crystal; case; functional; remark; shift of the highest occupied level from its position in the polar Pca2_1 phase, using anion alignment [eV]; ΔEC relative to the polar Pca21 phase (aligned at the anions) [eV]
non-polar orthorhombic (Pbcn) HfO2 with Ce on 12.5% of the cation sites, with the dopants filling adjacent cation planes in turn, normal to the polar phase's a axis; Hf28Ce4O64 cell at its equilibrium lattice parameters; HSE06 on r²SCAN+rVV10 geometries; not checked against measurements; -0.34; -0.01
P21/c ZrO2 with 3.12% of the cations replaced by Sn; 0 GPa, Zr31SnO64 quasirandom supercell, single configuration; HSE06 on r²SCAN+rVV10 geometries; not checked against measurements; 0.01; -0.21
ZrO2 in the tetragonal P42/nmc structure with Ni replacing 3.12% of the cations, charge-balanced by vacancies on 1.56% of the O sites; 0 GPa, Zr31NiO63 quasirandom supercell, single configuration; HSE06 on r²SCAN+rVV10 geometries; not checked against measurements; -0.09; 0.41
In-doped Pbcn HfO2 (12.5 cat.% In) with compensating O vacancies on 3.12% of O sites; 0 GPa, Hf28In4O62 quasirandom supercell, single configuration; HSE06 on r²SCAN+rVV10 geometries; not checked against measurements; -0.37; -0.72
ZrO2 in the tetragonal P42/nmc structure with Al replacing 6.25% of the cations, charge-balanced by vacancies on 1.56% of the O sites; 0 GPa, Zr30Al2O63 quasirandom supercell, single configuration; HSE06 on r²SCAN+rVV10 geometries; not checked against measurements; -0.12; 0.15
scandium and tantalum co-doped tetragonal-phase HfO2 (P42/nmc), at 3.12% and 3.12% of cation sites, respectively; 0 GPa, Hf30ScTaO64 quasirandom supercell, single configuration; HSE06 on r²SCAN+rVV10 geometries; not checked against measurements; -0.16; 0.12
calcium-doped ZrO2, antipolar orthorhombic phase (Pbca), 6.25% of cation sites doped, 3.12% of oxygen sites vacant as compensation; 0 GPa, Zr30Ca2O62 quasirandom supercell, single configuration; HSE06 on r²SCAN+rVV10 geometries; "not checked against measurements; the polar phase is strongly distorted"; -0.15; -0.37
Al-substituted m-phase Hf0.5Zr0.5O2 (P21/c) with an Al cation fraction of 6.25% and a compensating O-vacancy fraction of 1.56%; 0 GPa, Hf15Zr15Al2O63 quasirandom supercell, single configuration; HSE06 on r²SCAN+rVV10 geometries; not checked against measurements; 0.06; 0.24